compound; case; theory; remark; adsorption energy (negative if bound) [eV]
PH3 on GaN(0001) with a 3/4-monolayer H termination on surface Ga (25% of top Ga uncapped); molecular adsorbate, areal density 0.95 nm⁻²; ωB97M-V//r²SCAN+rVV10; "not checked against measurements; the slab has an unscreened polarization field"; -1.33